crystal  symmetry  system  method  remark  result
monoclinic ordered In<sub>0.125</sub>Al<sub>0.875</sub>N  Cm  Pb substitutional on In (Pb<sub>In</sub>), an ordered alloy  DFT (r2SCAN)  -  lead Bader net charge at a total defect charge of +1 1.59 e; lead Bader net charge at a total defect charge of 0 1.20 e; lead Bader net charge at a total defect charge of -1 0.91 e
CuAu-ordered Ga<sub>0.5</sub>Al<sub>0.5</sub>As  -  Pb substitutional on Ga (Pb<sub>Ga</sub>), an ordered alloy  DFT (r2SCAN)  -  lead Bader net charge at a total defect charge of +1 0.61 e; lead Bader net charge at a total defect charge of 0 0.59 e; lead Bader net charge at a total defect charge of -1 0.59 e
β-PbF2(111)  -  top Pb atom (originally bonded to 7 F) carrying 1 acac (the surface has 1 F fewer), 1.35 nm² cell  r²SCAN+rVV10  -  Bader charge q of the lead atom 1.59 e; total ligand charge by Bader partitioning -0.80 e; displacement of the Pb atom away from the surface -0.09 Å; bond length from the Pb atom to its nearest bonded surface atom 2.36 Å; number of bonds still linking the Pb atom to the surface 5
zinc-blende AlAs  F-43m  Pb on Al's site  DFT (r2SCAN)  -  lead Bader net charge at a total defect charge of +1 0.61 e
rutile TiO<sub>2</sub>  -  Pb substitutional on Ti (Pb<sub>Ti</sub>)  DFT (r2SCAN)  this charge state isn't settled  lead Bader net charge at a total defect charge of +2 2.27 e
zinc-blende SiC  -  Pb substitutional on Si (Pb<sub>Si</sub>)  DFT (r2SCAN)  -  lead Bader net charge at a total defect charge of 0 1.17 e
tetragonal ordered Ge<sub>0.25</sub>Si<sub>0.75</sub>  P-4m2  Pb substitutional on Ge (Pb<sub>Ge</sub>), an ordered alloy  DFT (r2SCAN)  may be far off, from a poor partition  lead Bader net charge at a total defect charge of 0 -0.14 e
tetragonal GeO<sub>2</sub>  -  Pb substitutional on Ge (Pb<sub>Ge</sub>)  DFT (r2SCAN)  -  lead Bader net charge at a total defect charge of 0 2.34 e
α-Al<sub>2</sub>O<sub>3</sub>  -  Pb substitutional on Al (Pb<sub>Al</sub>)  DFT (r2SCAN)  -  lead Bader net charge at a total defect charge of +1 2.24 e; lead Bader net charge at a total defect charge of 0 1.76 e; lead Bader net charge at a total defect charge of -1 1.36 e